According to HSE06 hybrid DFT, an iridium atom occupying an aluminum lattice site in zinc blende AlSb has a highest stable charge of 1 e and a lowest stable charge of -2 e. At the DFT (PBEsol) level, the band of the symmetric C-H stretch of CH3 bonded to Si (one mode per cell) at the reacting site after the step SiH3CH3(g) → SiH2CH3* + H* (at the two atoms of one dimer (bare Si and bare Si)) on clean Si₀.₂₅Ge₀.₇₅(001)-2×1 (cell area 2.5 nm²) (remark: the product may have lower forms) shows a mean length of the stretching bonds of 1.103 Å.